Computed values

r²SCAN predicts that Y2ScAg3 (P4/mmm) has a volume of 22.5 Å³ per atom.
r²SCAN gives BaMgRh2 (R-3m, #166) a shear modulus of 25.4 GPa, a Young's modulus of 67.2 GPa, a Poisson ratio of 0.32, a density of 6.10 g/cm³, a hydrostatic bulk modulus of 60.2 GPa and a universal anisotropy index of 2.6.